Computed values

Ti3MoGa4 [Pmn21]
functional: DFT (r2SCAN)
imaginary dielectric function ε_2 (interband only) at 3 eV: 19
imaginary dielectric function ε_2 (interband only) at 5 eV: 11

Ca2Mg2Zn [Cmc21]
functional: DFT (r2SCAN)
imaginary dielectric function ε_2 (interband only) at 3 eV: 4.8
imaginary dielectric function ε_2 (interband only) at 5 eV: 2.4

ZrPtH [P4/nmm]
functional: DFT (r2SCAN)
imaginary dielectric function ε_2 (interband only) at 3 eV: 17
imaginary dielectric function ε_2 (interband only) at 5 eV: 13

YPd3Al9 [R32]
functional: DFT (r2SCAN)
imaginary dielectric function ε_2 (interband only) at 3 eV: 21
imaginary dielectric function ε_2 (interband only) at 5 eV: 6.2

SrIr2Ge2 [I4/mmm]
functional: DFT (r2SCAN)
imaginary dielectric function ε_2 (interband only) at 0.5 eV: 12
imaginary dielectric function ε_2 (interband only) at 0.75 eV: 11
imaginary dielectric function ε_2 (interband only) at 1 eV: 14
imaginary dielectric function ε_2 (interband only) at 1.25 eV: 17
imaginary dielectric function ε_2 (interband only) at 1.5 eV: 16
imaginary dielectric function ε_2 (interband only) at 2 eV: 13

Ta5Sb4 [I4/m]
functional: DFT (r2SCAN)
imaginary dielectric function ε_2 (interband only) at 3 eV: 13
imaginary dielectric function ε_2 (interband only) at 5 eV: 11

Li4Pr3Ge4 [Immm]
functional: DFT (r2SCAN)
imaginary dielectric function ε_2 (interband only) at 3 eV: 14
imaginary dielectric function ε_2 (interband only) at 5 eV: 10

Fe3Co3Ga2 [Pmmm]
functional: DFT (r2SCAN)
imaginary dielectric function ε_2 (interband only) at 0.5 eV: 41
imaginary dielectric function ε_2 (interband only) at 0.75 eV: 52
imaginary dielectric function ε_2 (interband only) at 1 eV: 45
imaginary dielectric function ε_2 (interband only) at 1.25 eV: 24
imaginary dielectric function ε_2 (interband only) at 1.5 eV: 22
imaginary dielectric function ε_2 (interband only) at 2 eV: 21

Mg2InN [R-3m]
functional: DFT (r2SCAN)
imaginary dielectric function ε_2 (interband only) at 0.5 eV: 49
imaginary dielectric function ε_2 (interband only) at 0.75 eV: 58
imaginary dielectric function ε_2 (interband only) at 1 eV: 39
imaginary dielectric function ε_2 (interband only) at 1.25 eV: 13
imaginary dielectric function ε_2 (interband only) at 1.5 eV: 7.6
imaginary dielectric function ε_2 (interband only) at 2 eV: 3.4

BaIn3Sn [Imm2]
functional: DFT (r2SCAN)
imaginary dielectric function ε_2 (interband only) at 3 eV: 14
imaginary dielectric function ε_2 (interband only) at 5 eV: 4.4

Sc2Rh4InGa [P4/mmm]
functional: DFT (r2SCAN)
imaginary dielectric function ε_2 (interband only) at 3 eV: 12
imaginary dielectric function ε_2 (interband only) at 5 eV: 13

In5Sn6 [C2/m]
functional: DFT (r2SCAN)
imaginary dielectric function ε_2 (interband only) at 0.5 eV: 153
imaginary dielectric function ε_2 (interband only) at 0.75 eV: 121
imaginary dielectric function ε_2 (interband only) at 1 eV: 82
imaginary dielectric function ε_2 (interband only) at 1.25 eV: 67
imaginary dielectric function ε_2 (interband only) at 1.5 eV: 49
imaginary dielectric function ε_2 (interband only) at 2 eV: 28